Within r2SCAN, GaPt14Pd [Amm2] is found to have a Ga quadrupolar coupling constant C_Q (absolute value) of 5.00 MHz and a highest pure quadrupole resonance frequency of gallium of 2.70 MHz. Within r2SCAN+rVV10, V2TeSe3 [P-6m2] is found to have a N(E_F) of 0.11 per eV per atom. Within r2SCAN + SOC, C17H16O5 [P-1] is found to have a magnitude of the valence-band spin splitting of 0.00 meV, a VB spin-splitting coefficient α of 0.00 eV Å, a conduction-band spin splitting of 0.00 meV and a conduction band spin splitting parameter α_c of 0.00 eV Å. Ce2RbSbS8 [Cm] was studied in r2SCAN+rVV10, where its VB1–VB2 splitting equals 0.05 eV. Pd6Sr2Ge [C2/m] was studied in r2SCAN, where its enthalpy of formation equals -0.6 eV/atom. UIr2Si2 [I4/mmm] was studied in r2SCAN, where its average U Bader charge equals 1.65 e, its average Ir Bader charge equals -1.47 e and its average Si Bader charge equals 0.65 e. Within r2SCAN, Pd2BaLiGe2 [P-3m1] is found to have an unscreened free-electron (Drude) plasma energy of 4.54 eV, a minimum unscreened plasma energy over polarizations of 2.72 eV, a lowest plasmon energy of 11.25 eV, a negative of the ratio of the real to the imaginary part of the permittivity at 633 nm of 0.02, a solar absorptance of an opaque sample of 43 % and a visible transmittance T_vis at a film thickness of 10 nm of 35 %. SnMgSr [P4/nmm] was studied in r2SCAN, where its average Bader volume per Sr atom equals 22.8 Å³, its average Bader volume per Mg atom equals 8.4 Å³ and its average Bader volume per Sn atom equals 59.5 Å³.